The H interstitial in beta-MoSi2 (No. 180) (Δμ_i = 0 for all elements, relative to the elemental phases) was studied in r²SCAN with HSE06 band edges (remark: an unsure finite-size correction; not checked against measurements), where its defect formation enthalpy with the Fermi energy at midgap equals 1.85 eV and its lowest-formation-energy charge state at midgap equals 1 e. Within rev-vdW-DF2 with HSE06 band edges, a Cu-on-B substitution in hexagonal BN (Δμ_i = 0 for all elements, relative to the elemental phases) (remark: not converged with the cell's size; not checked against measurements) is found to have a defect formation enthalpy with the Fermi energy at midgap of 7.61 eV and a lowest-formation-energy charge state at midgap of 0.00 e. Within rev-vdW-DF2 with HSE06 band edges, S on C's site in 4H-SiC (P63mc) (on the 2b site with 4 Si neighbours at a mean 1.88 Å, with the pure elements as reservoirs) (remark: not converged with the cell's size; not checked against measurements) is found to have a defect formation enthalpy with the Fermi energy at midgap of 1.99 eV and a lowest-formation-energy charge state at midgap of 2 e. Cd on Al's site in α-Al2O3 (R-3c) (with the pure elements as reservoirs) was studied in r²SCAN with HSE06 band edges (remark: not checked against measurements), where its defect formation enthalpy with the Fermi energy at midgap equals 6.29 eV and its lowest-formation-energy charge state at midgap equals -1 e. Within HSE06, a Fe-on-Ga substitution in GaAs (Δμ_i = 0 for all elements, relative to the elemental phases) (remark: a hybrid suits this metal reservoir poorly; not checked against measurements) is found to have a defect formation enthalpy with the Fermi energy at midgap of 1.02 eV, a lowest-formation-energy charge state at midgap of -1 e, a defect formation energy of the 0 charge state for E_F at the valence band edge of 1.33 eV and a defect formation energy of the -1 charge state for E_F at the valence band edge of 1.70 eV. Within r²SCAN with HSE06 band edges, a B-on-Ti substitution in rhombohedral TiBaO3 (Δμ_i = 0 for all elements, relative to the elemental phases) (remark: not checked against measurements) is found to have a defect formation enthalpy with the Fermi energy at midgap of 4.63 eV and a lowest-formation-energy charge state at midgap of -1 e. Within rev-vdW-DF2 with HSE06 band edges, a P-on-As substitution in AlAs (Δμ_i = 0 for all elements, relative to the elemental phases) (remark: not checked against measurements) is found to have a defect formation enthalpy with the Fermi energy at midgap of -0.26 eV and a lowest-formation-energy charge state at midgap of 0.00 e. Within rev-vdW-DF2 with HSE06 band edges, a N-on-As substitution in cubic BAs (Δμ_i = 0 for all elements, relative to the elemental phases) (remark: not checked against measurements) is found to have a defect formation enthalpy with the Fermi energy at midgap of 0.93 eV and a lowest-formation-energy charge state at midgap of 0.00 e. Within HSE06, a Si-on-Al substitution in α-AlF3 (No. 167) (Δμ_i = 0 for all elements, relative to the elemental phases) (remark: not checked against measurements) is found to have a defect formation enthalpy with the Fermi energy at midgap of 2.35 eV, a lowest-formation-energy charge state at midgap of 1 e, a defect formation energy of the +1 charge state for E_F at the valence band edge of -2.92 eV and a defect formation energy of the -1 charge state for E_F at the valence band edge of 14.60 eV. An Al-on-Si substitution in β-Si3N4 (Δμ_i = 0 for all elements, relative to the elemental phases) was studied in HSE06 (remark: not checked against measurements), where its defect formation enthalpy with the Fermi energy at midgap equals -0.57 eV, its lowest-formation-energy charge state at midgap equals -1 e, its defect formation energy of the 0 charge state for E_F at the valence band edge equals 1.71 eV and its defect formation energy of the -1 charge state for E_F at the valence band edge equals 2.32 eV. Within r²SCAN with HSE06 band edges, a S-on-O substitution in triclinic ordered Hf0.5Zr0.5O2 (No. 2) (ordered alloy, Wyckoff position 2i with 1 Hf, 2 Zr and 1 O neighbors at an average distance of 2.20 Å, chemical potentials of the pure elements) (remark: not checked against measurements) is found to have a defect formation enthalpy with the Fermi energy at midgap of 5.06 eV and a lowest-formation-energy charge state at midgap of 0.00 e. Within HSE06, C on P's site in zinc-blende AlP (F-43m) (with the pure elements as reservoirs) (remark: not checked against measurements) is found to have a defect formation enthalpy with the Fermi energy at midgap of 2.40 eV, a lowest-formation-energy charge state at midgap of -1 e and a defect formation energy of the -1 charge state for E_F at the valence band edge of 3.54 eV. Within rev-vdW-DF2 with HSE06 band edges, P on O's site in anatase TiO2 (I41/amd) (with the pure elements as reservoirs) (remark: an unsure finite-size correction; not checked against measurements) is found to have a defect formation enthalpy with the Fermi energy at midgap of -3.01 eV and a lowest-formation-energy charge state at midgap of 7 e. A Zr-on-Ga substitution in corundum-type Ga2O3 (Δμ_i = 0 for all elements, relative to the elemental phases) was studied in HSE06 (remark: a hybrid suits this metal reservoir poorly; not checked against measurements), where its defect formation enthalpy with the Fermi energy at midgap equals -4.56 eV, its lowest-formation-energy charge state at midgap equals 1 e and its defect formation energy of the +1 charge state for E_F at the valence band edge equals -6.88 eV. The Ru interstitial in cubic TiSrO3 (Δμ_i = 0 for all elements, relative to the elemental phases) was studied in HSE06 (remark: a lower state may be missing; a hybrid suits this metal reservoir poorly; not checked against measurements), where its defect formation enthalpy with the Fermi energy at midgap equals 3.21 eV, its lowest-formation-energy charge state at midgap equals 3 e, its defect formation energy of the +4 charge state for E_F at the valence band edge equals -2.67 eV, its defect formation energy of the +3 charge state for E_F at the valence band edge equals -1.78 eV, its defect formation energy of the +1 charge state for E_F at the valence band edge equals 2.31 eV and its defect formation energy of the 0 charge state for E_F at the valence band edge equals 4.96 eV. The H interstitial in monoclinic As2Se3 (No. 12) (Δμ_i = 0 for all elements, relative to the elemental phases) was studied in r²SCAN+rVV10 with HSE06 band edges (remark: a lower state may be missing; not checked against measurements), where its defect formation enthalpy with the Fermi energy at midgap equals 0.55 eV and its lowest-formation-energy charge state at midgap equals 1 e. Within r²SCAN with HSE06 band edges, a Ru-on-Sn substitution in tetragonal rutile SnO2 (Δμ_i = 0 for all elements, relative to the elemental phases) (remark: not checked against measurements) is found to have a defect formation enthalpy with the Fermi energy at midgap of 2.10 eV and a lowest-formation-energy charge state at midgap of 1 e. Au on C's site in C (Fd-3m) (with the pure elements as reservoirs) was studied in HSE06 (remark: not checked against measurements), where its defect formation enthalpy with the Fermi energy at midgap equals 15.55 eV, its lowest-formation-energy charge state at midgap equals 0.00 e, its defect formation energy of the +2 charge state for E_F at the valence band edge equals 13.29 eV, its defect formation energy of the +1 charge state for E_F at the valence band edge equals 13.88 eV, its defect formation energy of the 0 charge state for E_F at the valence band edge equals 15.55 eV and its defect formation energy of the -1 charge state for E_F at the valence band edge equals 19.04 eV. Within HSE06, an Y-on-Si substitution in tetragonal HfSiO4 (No. 141) (Δμ_i = 0 for all elements, relative to the elemental phases) (remark: a hybrid suits this metal reservoir poorly; not checked against measurements) is found to have a defect formation enthalpy with the Fermi energy at midgap of 2.88 eV, a lowest-formation-energy charge state at midgap of -1 e, a defect formation energy of the 0 charge state for E_F at the valence band edge of 4.79 eV and a defect formation energy of the -1 charge state for E_F at the valence band edge of 6.49 eV. Within r²SCAN with HSE06 band edges, a N-on-O substitution in rutile GeO2 (No. 136) (Δμ_i = 0 for all elements, relative to the elemental phases) (remark: not checked against measurements) is found to have a defect formation enthalpy with the Fermi energy at midgap of 4.36 eV and a lowest-formation-energy charge state at midgap of 0.00 e. Interstitial Si in rhombohedral YOF (R-3m) (with the pure elements as reservoirs) was studied in r²SCAN with HSE06 band edges (remark: a lower state may be missing; the guest may have taken a host atom's site; an unsure finite-size correction; not checked against measurements), where its defect formation enthalpy with the Fermi energy at midgap equals 3.60 eV and its lowest-formation-energy charge state at midgap equals 4 e. The Mo interstitial in monoclinic ordered Ga0.125Al0.875N (No. 8) (atomically ordered alloy, each species in equilibrium with its pure elemental phase) was studied in HSE06 (remark: a lower state may be missing; a hybrid suits this metal reservoir poorly; not checked against measurements), where its defect formation enthalpy with the Fermi energy at midgap equals 8.39 eV, its lowest-formation-energy charge state at midgap equals 2 e, its defect formation energy of the +3 charge state for E_F at the valence band edge equals 1.40 eV, its defect formation energy of the +2 charge state for E_F at the valence band edge equals 3.16 eV, its defect formation energy of the +1 charge state for E_F at the valence band edge equals 5.82 eV and its defect formation energy of the 0 charge state for E_F at the valence band edge equals 9.50 eV. Within HSE06, Si on Zr's site in ZrO2 (P42/nmc) (with the pure elements as reservoirs) (remark: a hybrid suits this metal reservoir poorly; not checked against measurements) is found to have a defect formation enthalpy with the Fermi energy at midgap of 3.16 eV, a lowest-formation-energy charge state at midgap of 0.00 e and a defect formation energy of the 0 charge state for E_F at the valence band edge of 3.16 eV. The Zn interstitial in InP (Δμ_i = 0 for all elements, relative to the elemental phases) was studied in HSE06 (remark: a lower state may be missing; not checked against measurements), where its defect formation enthalpy with the Fermi energy at midgap equals 1.25 eV, its lowest-formation-energy charge state at midgap equals 2 e, its defect formation energy of the +2 charge state for E_F at the valence band edge equals -0.17 eV and its defect formation energy of the +1 charge state for E_F at the valence band edge equals 1.09 eV.